electron-impact cracking of PbF4 gas to PbF3⁺ + F + 2e⁻
functional: r2SCAN-D4//ωB97X-D3(BJ)
remark: not checked against measurements
thermochemical threshold energy at 0 K: 13.91 eV

amorphous carbon-doped silicon oxide (SiCOH) with a methyl/Si molar ratio of unity (represented by Si22C22O33H66), one Ar atom, at one supercell's bottleneck, with a closest Ar–H contact of 2.56 Å and its centre 1.78 Å from the nearest atom of the empty host
functional: r2SCAN on r2SCAN+rVV10 geometries
remark: not checked against measurements; the glass is a bond-switching model
barrier to permeation (highest point of the easiest path through the glass, relative to the free gas): 0.66 eV
barrier to diffusion (highest point of the easiest path through the glass, relative to the lowest site): 0.63 eV

gas-phase reaction In(acac)3 → In(acac)2 + acac, acac: acetylacetonato
functional: ωB97M-V//PBE0-D3(BJ)
remark: not checked against measurements
bond dissociation enthalpy at 298 K: 373.8 kJ/mol
Gibbs energy of reaction at 298 K and 1 bar: 305 kJ/mol
Gibbs energy of reaction at 500 K and 1 bar: 257 kJ/mol
Gibbs energy of reaction at 700 K and 1 bar: 210 kJ/mol

the reaction MoO2I2(g) + 3/2 HCHO(g) → Mo(s) + 3/2 CO2(g) + 1/2 H2O(g) + 2 HI(g)
functional: ωB97M(2) with measured sublimation enthalpies
remark: the same calculation in ωB97M-V missed its lab check
reaction enthalpy at 298 K: -0.68 eV

OH-terminated amorphous SiO2 (4.1 OH nm⁻²), reaction AlMe2(OiPr) → AlC4H10O* + CH3* (AlMe2(OiPr) = isopropoxodimethylaluminium), simulation cell cross-section 1.45 nm²
functional: ωB97M-V//r2SCAN+rVV10
remark: r2SCAN+rVV10 missed its lab check on barriers; one patch of a glass that a learned potential made; the slab has a lower form
transition-state energy (relative to the separated reactants): 1.81 eV

cubic boron monophosphide, antimony substitutional on boron (Sb_B), net charge +2 per defect, number density 1 x 10^20/cm^3, scattering by free charge carriers excluded
functional: r2SCAN + T-matrix and Boltzmann transport
remark: this method missed its lab check on dopants that give free carriers
reduction of the lattice thermal conductivity at 300 K: 71 %
added thermal resistivity at 300 K: 5.2 m K/kW

monoclinic indium gallium zinc oxide (InGaZnO4) (space group P2/m, No. 10), vacancy-hydrogen pair (V_Zn–H_i), Ga and Zn ordered in rows, charge 0, spin 1/2, about C1 symmetry, nucleus: Ga with 4 O at 1.82 to 1.88 Å, 2.69 Å from the atom with the most spin
functional: r2SCAN on HSE06 geometries
remark: this charge is never the stable one; the sign means little, as η is near 1
quadrupole coupling eQVzz/h of ⁶⁹Ga: -12.3 MHz

cubic zinc telluride (ZnTe) (space group F-43m, No. 216), germanium substitutional on zinc (Ge_Zn), chemical potentials referenced to the elemental phases
functional: HSE
remark: not checked against measurements
formation energy with Fermi level in mid gap: 2.29 eV
most stable charge with Fermi level in mid gap: 0.00 e
formation energy with Fermi level at valence band top (charge +2): 0.91 eV
formation energy with Fermi level at valence band top (charge +1): 1.43 eV
formation energy with Fermi level at valence band top (charge 0): 2.29 eV
formation energy with Fermi level at valence band top (charge -2): 6.93 eV